PBEsol run on orthorhombic SnSiO₄ [C222₁, No. 20], biaxially strained by +2% in the (001) plane finished: energy relative to the unstrained cell = 0.378 meV/atom, mean in-plane stress, positive in tension = 0.411 GPa
PBE run on SnGeO4 [Cmmm], +3% uniaxial strain along [001] finished: energy relative to the unstrained cell = 8.201 meV/atom, uniaxial stress, positive in tension = 7.561 GPa
PET-OMAD-S+D3(BJ) (machine-learned potential) run on monoclinic InGa₃N₄ [Cm, No. 8], +3% biaxial strain in (100), no Poisson relaxation finished: energy relative to the unstrained cell = 26.55 meV/atom, mean in-plane stress, positive in tension = 10.85 GPa
r2SCAN run on orthorhombic In₄PAs₂Sb [Amm2, No. 38], -0.8% strain applied along the [010] axis finished: energy relative to the unstrained cell = 0.442 meV/atom, uniaxial stress, positive in tension = -0.605 GPa
PET-OMat-S (machine-learned potential) run on orthorhombic Ni₂GeSi [Pmn2₁, No. 31], biaxially strained by +2% in the (001) plane finished: energy relative to the unstrained cell = 6.351 meV/atom, mean in-plane stress, positive in tension = 3.825 GPa
PET-OMat-S (machine-learned potential) run on monoclinic Ge₃Si₃N₈ [Pm, No. 6], biaxially strained by +1.5% in the (100) plane finished: energy relative to the unstrained cell = 6.020 meV/atom, mean in-plane stress, positive in tension = 5.464 GPa
PBEsol run on MnFe2PdB2 [Cmm2], +3% biaxial strain in the (100) plane, other dimensions held (remark: doubtful) finished: energy relative to the unstrained cell = 29.93 meV/atom
PBEsol run on trigonal Zn₄S₂SeTe [P3m1, No. 156], +1.5% strain applied along the [0001] axis finished: energy relative to the unstrained cell = 1.491 meV/atom, uniaxial stress, positive in tension = 1.633 GPa
r2SCAN run on Pb5S4Se [C2/m], +3% biaxial strain in the (001) plane, other dimensions held finished: energy relative to the unstrained cell = 19.20 meV/atom, mean in-plane stress, positive in tension = 3.550 GPa
LDA run on CuInPI [I212121], +1.5% biaxial strain in the (100) plane finished: energy relative to the unstrained cell = 1.834 meV/atom, mean in-plane stress, positive in tension = 0.741 GPa
PET-MAD-S 1.6+D3(BJ) (machine-learned potential) run on Cd2ZnCl6 [C2/m], +1.6% biaxial strain in the (010) plane finished: energy relative to the unstrained cell = 1.712 meV/atom, mean in-plane stress, positive in tension = 0.705 GPa
MACE-MPA-0 (machine-learned potential) run on tetragonal Mn₆InGaC₂ [P4/mmm, No. 123], biaxially strained by -1.5% in the (001) plane finished: energy relative to the unstrained cell = 5.619 meV/atom, mean in-plane stress, positive in tension = -5.094 GPa